Computed values

As on Si's site next to interstitial H in 4H-SiC (P63mc) (on the quasi-cubic site of Si, net spin 1 μB at charge +1 and 0 μB at charge 0, in a metastable form at charge 0) was studied in HISS (remark: one charge is never the lowest (negative U); such values missed their lab check), where its vertical PL energy, conduction band electron captured by the defect at q = +1 equals 1.41 eV, its vertical electron photoionization energy of the defect in charge state 0 equals 2.72 eV, its photon energy of vertical emission on hole capture at charge 0, if radiative equals 0.96 eV and its vertical excitation energy from the VBM to the defect level, initial charge state +1 equals 2.27 eV.
Within HSE06 on r²SCAN geometries, wurtzite CdSe (P63mc) with Ga on 6.25% of the Cd sites (1.1×10²¹ cm⁻³) (periodic array of neutral dopants, at the undoped r2SCAN+rVV10 lattice, no spin-orbit coupling) (remark: not checked against measurements) is found to have a ΔE_C on doping, lowest sublevel of the split edge of -0.433 eV, an unfolded spectral weight of the lowest component of the split conduction band minimum of 80 %, an energy of the second-lowest split conduction-band-edge level in the doped crystal relative to the undoped edge of 0.711 eV and a spectral weight of the second-lowest CBM-derived level of 18 %.
Within PBEsol on r²SCAN geometries, Ca migration by the vacancy mechanism in Mo2C (Pbcn) (on Mo's site, paired with a vacancy of Mo, axes a < c < b, rich limits set by the pure elements or spontaneous vacancies, ignoring other compounds) (remark: the same calculation in r2SCAN missed its lab check; diffusion in real samples may be far faster) is found to have a Mo-rich activation energy for diffusion via equilibrium vacancies of 5.49 eV and a C-rich activation energy for diffusion via equilibrium vacancies of 5.18 eV.
A Cl atom (bonded to Si) of intact adsorbed SiCl4 on bare W(110) surface (adsorbed at a surface density of 0.88 × 10¹⁴ per cm²) was studied in PBEsol ΔSCF on r²SCAN+rVV10 geometries (remark: its lab check passed, but had no case like this; at best metastable, as a reacted form is lower; a charge-transfer final state, so the main line may lie higher), where its Cl 2p3/2 BE (vs. E_F, one-point calibration to experiment) equals 200.56 eV.
Within DFT (PBEsol), Si-substituted Hf0.75Zr0.25O2 with the tetragonal P42/nmc structure and an Si cation fraction of 6.25% (fully relaxed Hf23Zr7Si2O64 supercell, one special quasi-random structure) (remark: not checked against measurements; the tetragonal cell is distorted, and is tetragonal only on average; the cell is held, and may deform if free) is found to have an ε_∞ (mean) of 5.14.
the reaction SiH4* + I* → SiH3* + HI* on Si/Ti-terminated Ti5Si3(0001) was studied in harmonic transition-state theory on optB88-vdW//rev-vdW-DF2 (remark: the same calculation in rev-vdW-DF2 missed its lab check on barriers; the program warned about an electronic state; a much lower path may exist; the path's real top is probably higher; only an estimate, as no saddle converged), where its log10 of the forward rate constant in site⁻¹ s⁻¹ at 200 °C and unit coverages equals -18.7, its log10 of the forward rate constant in site⁻¹ s⁻¹ at 300 °C and unit coverages equals -13.0, its log10 of the forward rate constant in site⁻¹ s⁻¹ at 400 °C and unit coverages equals -9.0 and its log10 of the reverse rate constant in s⁻¹ at 300 °C, per site at unit coverages equals 7.0.
Within PBEsol ΔSCF on r²SCAN geometries, the complex formed by zirconium on the hafnium site and lutetium on the hafnium site (ZrHf–LuHf) in m-hafnia (charge -1, atom: Lu with 7 O at 2.15 to 2.33 Å, part of the defect) (remark: such values missed their lab check, which had only other elements) is found to have a Lu 4d binding energy minus that of lutetium substituting for hafnium in charge state -1 of 0.03 eV.
the reaction of S(O)2(OH)(OOH) with SiH4 in water to give H2SO4 and SiH3(OH) (1 M undissociated species in pure water, implicit solvent only) was studied in LC-ωPBE-D3(BJ)/SMD//B3LYP-D4 (remark: checked against only a few measurements), where its reaction Gibbs energy Δ_rG at 25 °C equals -438.7 kJ/mol.
Within HISS, As on Si's site near the interface of Si4O5N2 on Si(001) (1.6 Å into the amorphous Si4O5N2 from interface 2, at a site bonded to 1 N + 3 O) (remark: one site in one model; includes a wider rearrangement of the stack; not converged with the cell's size; the same calculation in HSE06 missed its lab check) is found to have a trap energy E_T − E_V for the +1/0 transition, referenced to the Si valence band of 0.85 eV.
Within rev-vdW-DF2, the decomposition of *CH3OH to *CH3 and *OH on CH2CHCH2-modified Ir(111) (CH2CHCH2 coverage 2.9 nm⁻²) (supercell area of 1.03 nm²) (remark: not checked against measurements) is found to have a reaction energy with each species adsorbed separately of -0.17 eV.
Within ωB97M-V/C-PCM//B3LYP-D4, the aqueous oxidation of the Si-Si bond of SiF-Si at a corner of a ten-atom cage cut from silicon and capped with H, as on a (111) face (a cluster model of silicon) by H2O2 with F⁻ (nonconcerted oxidation, 3 additional explicit H₂O, 1 M preformed etchant complex) (remark: this method missed its lab check) is found to have a Δ‡G at 25 °C (greatest increase from the reactants or any preceding local minimum) of 72.7 kJ/mol and a per-bond log10 TST rate (rate in s⁻¹) for 1 M preassociated etchant at T = 25 °C of 0.1.
One H2O molecule in amorphous LaAlO3 (at one cell's lowest site, centred 2.28 Å from the nearest atom of the undisturbed glass, closest contact H to O 1.51 Å) was studied in r²SCAN on r²SCAN+rVV10 geometries (remark: not checked against measurements; a learned potential made the glass; for the intact gas, which may also react with the glass; a structure isn't fully relaxed), where its incorporation energy relative to the isolated gas species (negative if bound) equals -0.96 eV.
interstitial O near the interface of ZrO2/SiO2 on Si(001) (depth 0.9 Å in a-SiO2 from interface 1, top Si(001) face/SiO2, binds to 2 Si in charge state +1 and to 2 Si in charge state -2) was studied in TASK (remark: one site in one model; its rebonding leaves an atom further out short of a bond; the defect moves or rebonds away from this site; not converged with the cell's size; its depth differs with its charge; the same calculation in HSE06 missed its lab check), where its Hubbard U of the defect level, U_eff, with q = -1 as the middle charge state equals -2.18 eV.
Within r2SCAN meta-GGA, Ta on Hf's site in HfZrO4 (Pc) (net spin 0 μB at charge -3 and 1 μB at charge -4) (remark: one charge would lose its carrier to a band; the host itself traps this carrier about as well; this method missed its lab check) is found to have a trap level E_t − E_v (4-/3-) of 4.63 eV and a trap depth E_c − E_t (4-/3-) of -0.17 eV.
the deposition of Mo5Si3(s) from 5 MoO2Cl2(g), 3 SiCl4(g) and 21 H2(g) with release of 22 HCl(g) and 10 H2O(g) was studied in CCSD(T) with measured sublimation enthalpies and rev-vdW-DF2's formation energy of the solid, where its reaction enthalpy ΔH at T = 298 K equals 2.03 eV.
Within RPBE, diffusion of the Si vacancy along the coincidence interface of tetragonal WSi2(110) with Ta-terminated WC-type TaN(0001) (matched at 4:9 surface cells, rotated by 0.2°, TaN strained by 3.1% and 2.3%) (remark: the same calculation in r2SCAN missed its lab check; an idealized interface) is found to have an energy of the defect at the boundary minus that of the same defect in bulk WSi2 of -0.78 eV.
the surface step RuCl2(CO)3* + Zn* → RuCl(CO)3* + ZnCl* on an Ru(0001) slab carrying 15.7 preadsorbed Zn atoms per nm² (supercell area of 1.59 nm²) was studied in harmonic transition-state theory on rev-vdW-DF2 (remark: this method missed its lab check on clean surfaces' barriers; it may split as it lands; may be too fast, as any rise to the separated fragments isn't counted), where its log10 of the forward rate constant in site⁻¹ s⁻¹ at 200 °C and unit coverages equals 13.0, its log10 of the forward rate constant in site⁻¹ s⁻¹ at 300 °C and unit coverages equals 13.1 and its log10 of the forward rate constant in site⁻¹ s⁻¹ at 400 °C and unit coverages equals 13.1.
Within HSE06 hybrid DFT, interstitial iron (Fe_i) in B-niobium(V) oxide (remark: a lower state may be missing; less sure for a partly filled d or f shell; an unsure finite-size correction; the carriers may be the host's own; a charge may not be stable; the host's gap is unsure; this method missed its lab check) is found to have a trap level E_t − E_v (3+/6+) of 0.71 eV and a trap depth E_c − E_t (3+/6+) of 3.37 eV.
tungsten carbide (P-6m2) (WC-type, equibiaxial tensile strain in the (10-10) plane, relaxed along the plane normal) was studied in r2SCAN meta-GGA, where its minimum phonon frequency over q-points commensurate with a small supercell at a biaxial strain of 8% (excluding acoustic modes at Γ, imaginary given as negative) equals 3.77 THz and its minimum phonon frequency over q-points commensurate with a small supercell at a biaxial strain of 10% (excluding acoustic modes at Γ, imaginary given as negative) equals 3.36 THz.
Within ωB97X-D3(BJ), the transition state of the gas-phase ligand exchange Co(EtCp)2 + AlH3 → CoH(EtCp) + AlH2(EtCp) (doublet spin state, step 1 of the 2-step pathway) is found to have a r_Co–C (bond cleaved in the reaction) of 2.08 Å, a bond order (Mayer) of the Co–C bond broken on going from reactants to products of 1.44, a r_Al–H (bond cleaved in the reaction) of 1.61 Å, a bond order (Mayer) of the Al–H bond broken on going from reactants to products of 0.81, a Co-H bond distance (bond that forms during the reaction) of 2.34 Å and a Mayer bond order (MBO) of the Co–H bond created during the reaction of 0.14.
Within harmonic transition-state theory on r²SCAN+rVV10//rev-vdW-DF2, C2H4(ads) → 2 CH2(ads) on NiAl(100) with Al termination (remark: the same calculation in rev-vdW-DF2 missed its lab check on barriers) is found to have a log10 of the rate constant of the forward reaction in s⁻¹ at 200 °C of -3.7, a log10 of the rate constant of the forward reaction in s⁻¹ at 300 °C of -0.7, a log10 of the rate constant of the forward reaction in s⁻¹ at 400 °C of 1.4, a log10 of the reverse rate constant in s⁻¹ at 300 °C, per site at unit coverages of -4.8 and a log10 of the reactive sticking probability at 300 °C of -0.7.
Within PBEsol on rescaled r²SCAN geometries, an unsupported 0.79-nm-thick nanosheet with (10-10) faces, made of niobium disilicide (P6_222) (11-atomic-layer slab with two Si-terminated surfaces, each cleaved 0.66 Å above the underlying Si layer) (remark: not checked against measurements) is found to have an excess energy with respect to bulk at 0 K with diamond-cubic silicon as the reference for surplus atoms of 0.469 eV atom⁻¹ and an excess energy per unit nominal surface area at 0 K with diamond-structure silicon as the reference for surplus atoms of 2.03 J/m^2.
Within HSE06 ΔSCF on r²SCAN+rVV10 geometries, an N atom (in C8H24N4O3Ta; bonded to 2 C and Ta; accepting an H bond from O; N-C 1.46 Å, N-Ta 1.99 Å) of the adsorbed product of the step O-Ta(NMe2)4* + O3 → O-Ta(NMe2)3(NMeCH2-OOOH)* (earlier: Ta(NMe2)5 binds at O-H and loses NMe2 as HNMe2) on α-cristobalite SiO2(101) slab with single (Q3) silanols at a coverage of 4.9 nm⁻² (adsorbed at a surface density of 0.61 × 10¹⁴ per cm²) (remark: its lab check passed, but had no case like this; the product may have lower forms) is found to have a N 1s binding energy (referenced to the vacuum level of the adsorbate-free surface, calibrated to one measured line) of 404.17 eV.
Within transition-state theory on PBEsol with r²SCAN+rVV10's prefactor, an individual Pt adatom at the Al(111) B-step with triangular microfacets (remark: the same calculation in r2SCAN+rVV10 missed its lab check on barriers; the adatom is metastable, as it's lower once it enters or rearranges the surface; the prefactor is assumed, and may be tenfold off; only a scale, as the barrier is under 3 kT) is found to have a k_ex,down per path (T = 25 °C) of 6.3e+11 s⁻¹, a k_ex,down per path (T = 100 °C) of 8e+11 s⁻¹, a k_ex,down per path (T = 250 °C) of 1.1e+12 s⁻¹ and a k_ex,down per path (T = 400 °C) of 1.3e+12 s⁻¹.
A surface O atom (bonded to Ga, and to Mo of the adsorbate; 0.2 Å above the adsorbate-free surface's top heavy atom) beside intact adsorbed MoO2Cl2 on beta-Ga2O3 (010) (clean surface) (adsorbed at a surface density of 0.73 × 10¹⁴ per cm²) was studied in r²SCAN ΔSCF on r²SCAN+rVV10 geometries (remark: its lab check passed, but had no case like this; the surface is metastable, as it has a lower form; at best metastable, as a reacted form is lower), where its O 1s binding energy (referenced to the vacuum level of the adsorbate-free surface, calibrated to one measured line) equals 537.18 eV, its ΔBE(O 1s) vs. the substrate peak equals 0.84 eV, its O 1s BE shift from the substrate line (initial-state part only) equals 1.26 eV and its final-state contribution to the O 1s core-level shift relative to the substrate peak equals -0.42 eV.
Technetium on the tin site (TcSn) in cassiterite (stannic oxide) (charge +2, spin 1/2, about D2h symmetry, nucleus: O with 3 Sn at 2.04 to 2.07 Å, 5.67 Å from the atom with the most spin, mean of 4 alike) was studied in r²SCAN on HSE06 geometries, where its nuclear quadrupole coupling constant of ¹⁷O equals 6.40 MHz and its site spin magnetisation (Voronoi-cell integration) equals 0.001 electrons.
An In atom (bonded to 5 O; 3.13 Å from the defect) at interstitial H (charge -1; as H on metal; nearest metals Ga at 1.6 Å, Ga at 1.9 Å, Zn at 3.1 Å, In at 3.1 Å and Ga at 3.4 Å) in a-InGaZnO (In:Ga:Zn = 2:1:2) was studied in LAK on r²SCAN geometries (remark: such values missed their lab check, which had only other elements; a learned potential made the glass; usually not the lowest form at this charge; includes a lasting rearrangement of the glass), where its ¹¹⁵In quadrupolar coupling constant C_Q equals 166 MHz.
Within transition-state theory on HSE06//r²SCAN+rVV10 with r²SCAN+rVV10's prefactor, an isolated Ag adatom on H-terminated Ge(100)-(2×1) (one H per dimer atom) (remark: the same calculation in r2SCAN+rVV10 missed its lab check on barriers; it lies within the top layers, so is no ordinary adatom; it has partly or wholly broken a bond of the surface; the prefactor is assumed, and may be tenfold off) is found to have a surface-diffusion hop rate per path, second-lowest-barrier direction, 25 °C of 280 s⁻¹, a surface-diffusion hop rate per path, second-lowest-barrier direction, 100 °C of 24000 s⁻¹, a surface-diffusion hop rate per path, second-lowest-barrier direction, 250 °C of 3.9e+06 s⁻¹ and a surface-diffusion hop rate per path, second-lowest-barrier direction, 400 °C of 6.4e+07 s⁻¹.
Within RPBE, an O vacancy near the interface of amorphous SiO2 on β-Ga2O3(-201) (1.7 Å into the β-Ga2O3 from interface 1, total charge 0, reaction: the O vacancy + H2 → 2 H on its cations) (remark: one path at one site in one model; the start was held apart, and is no minimum; not checked against measurements) is found to have a formation energy of the initial state from the neutral site and gas-phase H2 of 1.66 eV.
N on O's site in monoclinic ZrO2 (P21/c) (on the O site with 4 Zr neighbours at a mean 2.21 Å, net spin 1 μB at charge 0 and 0 μB at charge -1, in a metastable form at charge 0) was studied in DD-r²SCAN (remark: one charge is never the lowest (negative U); the host also self-traps holes; such values missed their lab check), where its FWHM at 0 K of the luminescence from hole capture by a centre of charge -1 equals 0.53 eV.
an Co atom inserted into amorphous Y2Si2O7 (defect charge -1, E_F at mid-gap, mean over cells (lowest-energy site in each)) was studied in r2SCAN meta-GGA (remark: not checked against measurements; a learned potential made the glass; the glass settled further in some cells), where its solution energy with bulk cobalt as the reference state equals 3.71 eV and its solution energy referenced to the isolated Co atom equals -0.91 eV.
Ru(CO)5* → Ru(CO)4* + CO* on RuAl(100) with Al termination and a CO precoverage of 6.2 per nm² (supercell area of 1.61 nm²) was studied in harmonic transition-state theory on r²SCAN+rVV10//rev-vdW-DF2 (remark: the same calculation in rev-vdW-DF2 missed its lab check on clean surfaces' barriers; any barrier to entering the layer is left out; may be too fast, as any rise to the separated fragments isn't counted), where its log10 of the reactive sticking coefficient at 300 °C, neglecting site blocking by the layer equals 0.0.